Within r2SCAN, La_i in amorphous Ir45Ta55 (largest-void insertion with ionic relaxation, mean of the per-site values) (remark: not checked against measurements; a learned potential made the glass; other atoms move most in some hops; some hops end in hardly any well) is found to have a solution energy at the easiest hop's saddle against bulk La of 4.28 eV. Sb_i in amorphous Ru46W28N26 (largest-void insertion with ionic relaxation, mean of the per-site values) was studied in PBEsol on r2SCAN geometries (remark: the same calculation in r2SCAN missed its lab check; a learned potential made the glass; an estimate, as the glass settled further at some sites; single hops understate the barrier to diffusion), where its solution energy at the easiest hop's saddle against bulk Sb equals 2.32 eV. Within r2SCAN, La_i in amorphous Ru72B28 (largest-void insertion with ionic relaxation, mean of the per-site values) (remark: not checked against measurements; a learned potential made the glass; some hops end in hardly any well; other atoms move most in some hops) is found to have a solution energy at the easiest hop's saddle against bulk La of 3.31 eV. Within r2SCAN, P_i in amorphous Cu50Ta50 (largest-void insertion with ionic relaxation, mean of the per-site values) (remark: not checked against measurements; a learned potential made the glass; some hops end in hardly any well; other atoms move most in some hops) is found to have a solution energy at the easiest hop's saddle against bulk P of -0.48 eV. Within PBEsol on r2SCAN geometries, an extra Hf atom in amorphous Ni50Ta50 (relaxed from the largest voids, mean over sites) (remark: not checked against measurements; a learned potential made the glass; other atoms move most in some hops) is found to have a solution energy at the easiest hop's saddle against bulk Hf of 2.08 eV.